{"formula": "TaNbO5", "sg": "#11", "case": "+2.4% [010] uniaxial strain, lateral dimensions fixed", "xc": "DFT (PBE)", "remark": "doubtful", "electron effective mass [m_0]": 0.42}
{"formula": "spinel CdAl2O4", "xc": "PBE+D3(BJ)", "electron effective mass [m_0]": 0.29}
{"formula": "reidite (ZrSiO4)", "sg": "I41/a", "case": "+1% biaxial strain in the (100) plane", "xc": "DFT (PBEsol)", "remark": "doubtful", "electron effective mass [m_0]": 3.38}
{"formula": "K4AlTaCl12", "sg": "#166", "case": "(10-10) in-plane biaxial strain of +2.4%", "xc": "DFT (PBEsol)", "remark": "doubtful", "electron effective mass [m_0]": 1.72}